Within DFT-HSE06, Cs2MoF5 (space group P4/mmm) (remark: doubtful: it includes the strain energy of another functional's geometry) is found to have an E_form of -2.78 eV/atom.
Within MS-B86bl, Al1 Pd7 (space group P-1, No. 2) (remark: doubtful: it includes the strain energy of another functional's geometry) is found to have an E_form of -0.36 eV/atom.
Within DFT-HSE06, Au2 Ce1 In1 (space group Fm-3m, No. 225) (remark: doubtful: it includes the strain energy of another functional's geometry) is found to have an E_form of -0.90 eV/atom.
Cd3 S3 Se2 Zn2 (space group Imm2, No. 44) was studied in MACE-MPA-0 (machine-learned potential), where its E_form equals -0.68 eV/atom.
Ni4 W1 (space group I4/m, No. 87) was studied in RPA@r²SCAN, where its E_form equals -0.03 eV/atom.
Within RPA@r²SCAN, MgSn3O4 (space group I4mm) is found to have an E_form of -1.67 eV/atom.
C6H4BClF3AsO2 (space group C2/c, No. 15) was studied in MS-B86bl (remark: doubtful: it includes the strain energy of another functional's geometry), where its E_form equals -0.61 eV/atom.
Br6 K2 Sc1 Tl1 (space group R3, No. 146) was studied in DFT-r2SCAN (remark: doubtful: it includes the strain energy of another functional's geometry), where its E_form equals -1.89 eV/atom.
Bi1 In4 Se3 (space group I4/mmm, No. 139) was studied in DFT-PBEsol, where its E_form equals -0.33 eV/atom.
Within DFT-r2SCAN, BaInTe2F (space group P4/mmm) is found to have an E_form of -1.64 eV/atom.
Within DFT (LDA), Sb5GaP5As (space group Pmm2) (remark: doubtful: it includes the strain energy of another functional's geometry) is found to have an E_form of 0.31 eV/atom.
Within DFT-PBEsol, CuTi2Te4 (space group C2/m) is found to have an E_form of -0.56 eV/atom.
Ni3 Ti2 (space group Cmcm, No. 63) was studied in MACE-MPA-0 (machine-learned potential), where its E_form equals -0.40 eV/atom.
Within DFT-r2SCAN, Ba1 Ge1 Li2 S4 (space group P-421m, No. 113) is found to have an E_form of -1.05 eV/atom.
Sn1 W3 (space group Pm-3n, No. 223) was studied in OFR2, where its E_form equals 0.36 eV/atom.
Mg5Zn2Se3Te4 (space group R3m) was studied in DFT-r2SCAN, where its E_form equals -1.07 eV/atom.